According to DFT-r2SCAN, MgCo₂V₂O₈ (space group #12) has a length of lattice vector a of 9.888 Å, a b of 5.909 Å and a lattice parameter c of 5.762 Å.
According to DFT-HSE06, a neutral Re-on-Se antisite (next to 3 Mo) in Mo₃ReS₄Se₄ (space group #44) (24-atom cell, from the pure elements) (remark: doubtful: it includes the strain energy of another functional's geometry) has an E_f of 6.66 eV.
According to rSCAN, Sb₄Te₃ (space group #166) has a calculated electronic gap between occupied and empty levels of 0.000 eV.
According to DFT-r2SCAN, the (100) surface of La2Ru2Al (space group Immm) (4.0 Å film) has a work function of 2.77 eV.
According to DFT-HSE06, Co2NiCu2 (space group I4mm) (remark: doubtful: the cells may be in different spin or electronic states, so their differences needn't come from the stated change) has a net magnetic moment μ of 0.89 μB per atom.
At the DFT (LDA) level, the (110) surface of La2PdGa (space group P4/mmm) (7.7 Å film) (remark: doubtful: it includes the strain energy of another functional's geometry) shows a surface energy per unit area of 1.01 J m⁻².
According to DFT-r2SCAN, a SrMgPdSi₂(100) slab (space group #119) (4.2 Å film) has a surface energy per unit area of 0.96 J m⁻².
According to DFT-HSE06, Na substituting for In in In2Si2O7 (space group C2/m) (1 in 6) has a calculated largest gap near EF of 3.688 eV, a calculated electronic gap between occupied and empty levels of 0.201 eV, a total spin magnetic moment of the cell of 2 μB and a largest atomic spin magnetic moment of 0.328 μB.